Task: estimate the LAK on r²SCAN geometries result for an O atom (neighbours Ga at 1.84 Å (which has 4 O), Ga at 1.87 Å (3 O), Zn at 2.03 Å (4 O); 3.14 Å from the defect) at an O vacancy holding one H (charge 0; as H on metal; the missing O was bonded to 2 Ga and 1 Zn; nearest metals Ga at 1.9 Å, Ga at 1.9 Å, Zn at 2.0 Å, Ga at 3.6 Å and Ga at 3.6 Å) in amorphous Ga-Zn mixed oxide with a molar Ga-to-Zn ratio of 1:1 (remark: a learned potential made the glass; it may ionize in a larger cell; this form is never the stable one in HSE06).
Answer: site-projected s spin magnetisation (PAW sphere) 0.010 electrons and α minus β p-electron population in the atom's PAW sphere 0.066 electrons

Q: What does transition-state theory on r²SCAN+rVV10 give for a single iron atom on the (111) face of copper (remark: this method missed its lab check on barriers; only a scale, as the barrier is under 3 kT)?
A: The hopping rate per path in the easiest direction at 25 °C is 2.6e+11 s⁻¹, the hopping rate per path in the easiest direction at 100 °C is 4e+11 s⁻¹, the hopping rate per path in the easiest direction at 250 °C is 6.5e+11 s⁻¹ and the hopping rate per path in the easiest direction at 400 °C is 8.5e+11 s⁻¹.

Q: What does PW6B95-D3(BJ)//ωB97X-D3(BJ) give for the gas-phase protolysis WOF4 + N2H4 → WO(NH2NH)F3 + HF (remark: the same calculation in ωB97M-V missed its lab check on activation energies; the saddle lies below the separated products)?
A: The activation enthalpy ΔH‡ at 298 K for the singlet pathway from isolated reactants is 1.2 kJ mol⁻¹.

Q: What does transition-state theory with Eckart tunneling on PBE0-D3(BJ)//ωB97X-D3(BJ) give for the gas-phase oxidative addition Ru(Me-amd)2(CO) + H2O → RuH(Me-amd)2(OH)(CO) (Me-amd: N,N'-dimethylacetamidinate) (remark: the same calculation in ωB97M-V missed its lab check on rates; part of the path wasn't followed, so the barrier may be higher; may be far slower at low pressure)?
A: The log10 of the bimolecular rate constant in cm³/(molecule·s) at 100 °C (high-pressure limit) is -26.7, the log10 of the bimolecular rate constant in cm³/(molecule·s) at 200 °C (high-pressure limit) is -24.0, the log10 of the bimolecular rate constant in cm³/(molecule·s) at 300 °C (high-pressure limit) is -22.2 and the log10 of the bimolecular rate constant in cm³/(molecule·s) at 400 °C (high-pressure limit) is -20.8.

Q: What does optB88-vdW//r²SCAN+rVV10 give for the reaction H2 → H* + H* on bare Ru(0001) surface (1.01 nm² of surface per supercell) (remark: r2SCAN+rVV10 missed its lab check on barriers)?
A: The ETS relative to the separated reactants is -0.38 eV.

Q: What does HSE give for Cd-doped tetragonal (P42/nmc) HfO₂ with Cd on 3.12% of cation sites and compensating vacancies on 1.56% of O sites (cell and ions relaxed to zero stress, single Hf₃₁CdO₆₃ SQS cell) (remark: not checked against measurements; the tetragonal cell is distorted, and is tetragonal only on average; the cell is held, and may deform if free)?
A: The tr(ε∞)/3 is 4.39.

Task: estimate the PBEsol (partly with r²SCAN force constants) + T-matrix and Boltzmann transport result for the O(P) defect in zinc-blende boron monophosphide [F4̄3m] (charge state q = 0, spin S = 1/2, defect density 1×10²⁰ cm⁻³, relaxation time approximation at 300 K) (remark: the same calculation in r2SCAN missed its lab check; leaves out scattering by the defect's spin or reorientation; from a small supercell, whose images affect the defect strongly).
Answer: frequency below which phonons contribute 50% of κL 3.9 THz and phonon mean free path (MFP) at which cumulative κ reaches 50% of the total 670 nm

Q: What does r²SCAN+rVV10 give for the reaction Si-O + H2O → Si-OH + H-O of one molecule with one Si-O bond in p-OSG (SiCOH) with 2 CH3 per 3 Si (cell composition Si₂₇C₁₈O₄₅H₅₄) (prior to exposure to the molecule, single site chosen for low TS energy: bond length 1.61 Å, attacked Si bound to 4 O, leaving O bound to 2 Si at 133° to the bond) (remark: the glass is a bond-switching model)?
A: The q_Bader(attacked Si) is 3.26 e and the q_Bader(leaving O) is -1.63 e.